DFT results

Ni4Pt3Co2Fe3 (Pmm2), substitutional palladium impurity at the nickel site (next to 4 Fe, 2 Ni and 6 Pt), 1 of 16 replaced by DFT-PBEsol -> substitutional energy 0.22 eV
MoTa2Zr2C5 (Imm2) by HSE12 -> DOS within ~0.4 eV of E_F 0.248 states/eV per atom
CuInTe2 (I-42d), Ga substituting for Cu, 1 in 8 by DFT-r2SCAN (remark: doubtful) -> total spin magnetic moment of the cell 0.251 μ_B, maximum local spin moment 0.047 μ_B
Bi3YO4Se2 (Amm2) by SevenNet-l3i5 (machine-learned potential) -> transverse wave speed c_T in a polycrystalline solid 1.772 km s⁻¹, Debye temperature from elastic constants 222.4 K
In2MgP2 (P63/mmc), (10-10) slab, d_slab = 6.8 Å by DFT-PBEsol -> workfunction 4.88 eV
HfY2MgO6 (R3), neutral vacancy on the oxygen sublattice (site 1 of 2), 40-atom supercell by DFT-r2SCAN -> mean outward displacement of first-shell atoms from the defect site 0.021 Å, maximum displacement of a host atom from its unrelaxed position 0.052 Å
CsCuBi2S4 (Cmcm), Cl substituting for S (next to 2 Cu), 6.25% Cl by DFT-HSE06 -> computed widest band gap in the vicinity of the Fermi level 1.375 eV, computed ε(lowest unoccupied) − ε(highest occupied) 0.000 eV
V5B2P (I4/mcm), neutral vanadium antisite on the phosphorus site, 32-atom supercell by DFT-PBEsol -> DOS within ~0.4 eV of E_F 0.502 states/eV per atom
AuCuPd7 (Cm) by PET-OMAD-S (machine-learned potential) -> volume per atom 14.5 Å³/atom
ZnNi2Sc2, (010) film, ~8 Å thick, indexed on the ordered crystal's axes, outermost Ni replaced by Ir by DFT-HSE06 -> computed bandgap energy 0.00 eV
ZnHgCdS3 (P21), substitutional indium impurity at the mercury site, 1 of 6 replaced by BLYP (remark: doubtful: it includes the strain energy of another functional's geometry) -> substitutional energy 0.13 eV
TlAlF4 (C2/c), neutral F vacancy (2-fold site), 24-atom cell, from the pure elements by DFT-r2SCAN -> formation energy 7.08 eV
Cu4Ti (Pnma), (100) slab, d_slab = 8.9 Å by DFT-HSE06 -> DOS within ~0.4 eV of E_F 0.386 states/eV per atom
MgSc2CSn (P2/m), substitutional cadmium impurity at the magnesium site, 1 of 6 replaced by DFT-PBEsol -> substitutional energy 1.06 eV
Al4AgCu3Pt2Rh2Ti4 (I-42m) by DFT-HSE06 -> volume per atom 14.4 Å³/atom
In3Sc6CdMg2 (C2/m) by PET-MAD-S 1.6 (machine-learned potential) -> Debye temperature from elastic constants 316.0 K